Crystal  Space group  Case  Functional  Specific surface energy [J/m2]
MgNi3Si2  P63/mmc  (10-14) surface, no spin  r2SCAN  1.5